harmonic transition-state theory on rev-vdW-DF2 gives the elementary step HCOOH(ad) → HCOO(ad) + H(ad) on acac-modified Ru(101̄5) (ligand density 1.8 nm⁻²) (1.69 nm² cell, acac: acetylacetonate) (remark: this method missed its lab check on clean surfaces' barriers; the barrier may be far too high, as the path may not begin at the reactant's lowest pose) a lg(k_fwd/s⁻¹) at 200 °C of 11.0, a lg(k_fwd/s⁻¹) at 300 °C of 11.6, a lg(k_fwd/s⁻¹) at 400 °C of 12.0 and a log10 kb (s⁻¹ per site, unit coverages) at 300 °C of 0.2.